Simulation summary

Ru₂P₂SeS [Pc], 2 + 2 superlattice; PBEsol; electron effective mass 1.25 m_0
MgSnPAs [Cc]; PBEsol; average volume per atom 26.1 Å^3/atom
KNN [P4mm], 1 + 1 superlattice; HSE06; median ħω of optical transitions 8.182 eV
Sc4ZrTiO2 [P-6m2], 1 + 1 superlattice; r2SCAN; density 4.345 g/cc; ⟨d_NN⟩ 2.462 Å; a-axis length 3.163 Å; lattice parameter c 15.48 Å; average distance between Zr and its 12 nearest neighbours 3.198 Å; average distance between Ti and its 12 nearest neighbours 3.099 Å
ScCo₂Ga₂ [I4/mmm]; revTPSS; density of states within about 0.4 eV of the Fermi energy 0.756 states/eV per atom
ZnCdTi₂O₆ [R3], 2 + 2 superlattice; BEEF-vdW; average volume per atom 11.4 Å^3/atom
SrNi₂Ge [R3̄m]; r2SCAN; density of states within about 0.4 eV of the Fermi energy 0.584 states/eV per atom
CoNiCuAl3 [Pmma], 2 + 2 superlattice; r2SCAN; density of states within about 0.4 eV of the Fermi energy 0.346 states/eV per atom; spin polarization near the Fermi level -1.38 %; maximum site-projected spin moment 0.721 μ_B